Calculated properties

NiCo2Fe (P4/mmm) / MACE-MPA-0 (machine-learned potential) / bulk modulus B 175 GPa
hexagonal diamond Si (P63/mmc) / EDIP (force field) / bulk modulus B 100 GPa [expt.: Si (Fd-3m): bulk modulus 99 GPa (experimental reference value)]
zinc-blende GaP (F-43m) / DFT (PBEsol) / bulk modulus B 85 GPa [expt.: bulk modulus 88.7 GPa (zincblende)]
FeCoNi2 (Pmm2) / MEAM (force field) / bulk modulus B 197 GPa